Compound & Symmetry & Functional & Result \\
\hline
orthorhombic AlCuCsF$_{6}$ & Pnma & r²SCAN+U & Bader volume averaged over Cs sites 34.2 Å³; Bader volume averaged over Cu sites 8.8 Å³; Bader volume averaged over Al sites 3.0 Å³; Bader volume averaged over F sites 13.5 Å³ \\
tetragonal HfMgSc$_{2}$ & P4/mmm & r²SCAN & Bader volume averaged over Sc sites 16.0 Å³; Bader volume averaged over Mg sites 26.6 Å³; Bader volume averaged over Hf sites 35.2 Å³ \\